rutile stannic oxide in P42/mnm, V_Sn, spin-polarized, total moment 0 μB at charge state 0 and 1 μB at charge state -1, not the lowest-energy structure but a metastable one at charge state 0 / HSE06 (remark: the same atoms are lower as another defect; one vibration describes it poorly; from an extrapolated curve; such barriers missed their lab check, and real ones can be far lower) / classical hole trapping barrier from configuration-coordinate potential energy curves, defect charge -1 before capture: 0.07 eV
Be-substituted cubic BN (F-43m) ([Be] = 5.3×10²¹ cm⁻³, 6.25% of B sites), periodic neutral impurities, r2SCAN lattice of the undoped host / r2SCAN (remark: the same calculation in HSE06 missed its lab check) / SOC correction to m*_opt for the undoped host with rigid bands filled to the same hole density: 0.0 %
AlH(CH3)2Cl* → Al(CH3)2Cl* + H* on Al/Ru-terminated RuAl(110) / rev-vdW-DF2 (remark: the saddle is mainly another motion than the bond's breaking; further bonds break past the saddle) / Al-H bond length in the transition state (breaking bond): 2.26 angstrom / TS imaginary mode frequency with a frozen slab (absolute value): 13 cm⁻¹ / Bader charge on the adsorbate in the transition state (net): -0.45 e / ZPE correction to the forward barrier: -0.01 eV
corundum (aluminum oxide), Ga_Al-V_Al pair, defect charge 0, electron spin 3/2, point symmetry ~C1 / DD-PBE0 on HSE06 geometries (remark: a state with opposed spins is lower; the ground state is unsure) / total aluminum spin population: -0.04 electrons / total gallium spin population: -0.01 electrons / total oxygen spin population: 3.05 electrons
IrO2 in P42/mnm, I migration by the interstitial mechanism / r2SCAN (remark: not checked against measurements; the small cell strains the interstitial, raising its energy; in at least one functional the barrier is too small to resolve; reaching this path from the most stable site may cost more) / migration energy for three-dimensional diffusion excluding zero-point energy: 1.67 eV / ZPE-corrected migration barrier for 3D diffusion: 1.65 eV
amorphous Ga-Zn-O with Ga:Zn = 1:1, O atom (neighbours Ga at 1.81 Å (which has 4 O), Zn at 1.89 Å (4 O), Zn at 1.90 Å (4 O)), sample 3, generated by quenching, no defect introduced, smeared by 1 eV, energy axis anchored to the peak position measured for ZnO / LAK with a full core hole on r2SCAN geometries (remark: not checked against measurements; a learned potential made the glass) / peak absorption cross section at the oxygen K edge (1st peak out of 2): 1.12 Mb / oxygen K-edge photoabsorption cross section at peak 2 of 2: 0.66 Mb
HZO (HfZrO4) in Pc, C_O-Y_Hf pair, polar orthorhombic phase, Hf and Zr in alternate (001) planes, charge 0, spin 1/2, on the O site with 2 Hf and 2 Zr at a mean 2.19 Å, about C1 symmetry, nucleus: Zr with 7 O at 1.99 to 2.28 Å, 4.54 Å from the atom with the most spin / r2SCAN on HSE06 geometries (remark: this charge is never the stable one; the isotropic part lacks core polarization; in a test radical the isotropic part was over 25% off the all-electron value) / ⁹¹Zr anisotropic hyperfine coupling constant b (A∥ = a + 2b): -0.99 MHz
(0001)-oriented hexagonal La2O3 with a hydroxylated surface carrying 10.0 OH sites per nm², surface O atom (bonded to H and La, and to Hf of the adsorbate; donating an H bond to O; 0.2 Å above the adsorbate-free surface's top heavy atom) beside the adsorbed product of the step O-Hf(C5H5)(NMe2)2* + H2O → O-Hf(C5H5)(NMe2)(OH)* + HNMe2 (earlier: HfCp(NMe2)3 binds at O-H and loses NMe2 as HNMe2), surface coverage 0.83 nm⁻² / HSE06 ΔSCF on r2SCAN+rVV10 geometries (remark: its lab check passed, but had no case like this; one of several forms of this termination; the surface is metastable, as it has a lower form; the substrate's O line converged slowly; the product may have lower forms; a little less sure, as it converged slowly) / O 1s BE shift from the substrate signal: 2.42 eV
Al_Ga near the interface of pseudomorphic Al0.25Ga0.75N on GaN(0001), 4.2 Å into GaN from interface 2, N-polarity (000-1) face of GaN touching Al0.25Ga0.75N, 4 bonds to N / TASK (remark: one site in one model; shallow levels aren't counted) / thermodynamically stable charge state for all Fermi levels in the GaN gap: 0.00 e
glassy GeO2, reaction Ge-O + HCl → Ge-Cl + H-O of one molecule with one Ge-O bond, for cleavage of one 1.75 Å bond selected for a low transition-state energy, where the attacked Ge has 4 O neighbors and the departing O has 2 Ge neighbors, with an Ge–O–Ge angle of 128° / rev-vdW-DF2 on r2SCAN+rVV10 geometries (remark: the same calculation in r2SCAN+rVV10 missed its lab check on reaction energies; a learned potential made the glass) / E(product) − E(empty glass) − E(free molecule): -0.36 eV
amorphous In-Ga-Zn-O (In:Ga:Zn = 1:4:1), Ga atom (bonded to 5 O; to 4 O without the defect; 3.77 Å from the defect) at interstitial H (charge -1; as H on metal; nearest metals Ga at 1.6 Å, Ga at 1.8 Å, Zn at 2.8 Å, Ga at 3.1 Å and In at 3.2 Å) / r2SCAN (remark: such values missed their lab check; a learned potential made the glass; usually not the lowest form at this charge) / C_Q(⁷¹Ga): -11.4 MHz / electric-field-gradient (EFG) asymmetry η: 0.67
amorphous In-Ga-Zn-O (In:Ga:Zn = 1:2:1), O atom (bonded to 1 In and 2 Ga at 1.85 to 2.09 Å), quenched structure 8, no defects / HSE06 on r2SCAN geometries (remark: such values missed their lab check; a learned potential made the glass) / ¹⁷O quadrupole coupling constant (C_Q): 5.46 MHz
clean Mo(110) surface, C atom (bonded to H and 2 C, and to 2 Mo of the surface; one of 2 alike) of intact adsorbed Ru(acac)3, surface coverage 0.65 nm⁻² / RPBE ΔSCF on r2SCAN+rVV10 geometries (remark: its lab check passed, but had no case like this; partly dissociated, with a bond stretched by over 18%; at best metastable, as a reacted form is lower) / BE(C 1s) relative to the Fermi edge with single-line experimental calibration: 284.38 eV
pristine (100) facet of TiN, one impact of a neutral 15 eV Ar atom, normally incident on a substrate at 0 K, aimed 0.1 Å off the center of the widest hollow among the outermost atoms, along a line 1.40 and 1.58 Å from two top-layer nitrogen atoms, depths from the outermost substrate atom, negative on the vacuum side / r2SCAN molecular dynamics (remark: one trajectory, not a mean) / kinetic energy of the substrate at t = 66.1 fs: 3.84 eV / kinetic energy of the substrate at t = 85.8 fs: 3.25 eV / kinetic energy of the substrate at t = 102.6 fs: 6.05 eV / kinetic energy of the substrate at t = 116.6 fs: 5.20 eV / kinetic energy of the substrate at t = 130.7 fs: 6.01 eV / kinetic energy of the substrate at t = 144.7 fs: 5.52 eV
amorphous In-Ga-O with In:Ga = 2:1, O atom (bonded to 3 In; 3.37 Å from the defect) at interstitial H (charge -1; as a hydroxyl; nearest metals In at 2.8 Å, In at 2.9 Å, Ga at 2.9 Å, In at 3.0 Å and In at 3.1 Å) / r2SCAN (remark: not checked against measurements; a learned potential made the glass; metals trap two of the electrons, and in HSE06 such forms are almost never as stable as charge +1; includes a lasting rearrangement of the glass; without the cell's charged background, about 0.2 eV higher per unit of positive charge; with the core hole its sign may differ) / initial-state O 1s binding energy relative to the average for oxygen in the defect-free film: 0.28 eV / ΔE_B(O 1s, initial state) with respect to the same site in the defect-free cell: 0.10 eV
3C-gallium(III) phosphide, Pt_Ga, charge +1, spin 1, about Cs symmetry, nucleus: Pt with 4 P at 2.31 to 2.34 Å, part of the defect and with the most spin / DD-PBE0 on HSE06 geometries (remark: the ground state is unsure) / local spin population from Voronoi analysis: 0.558 electrons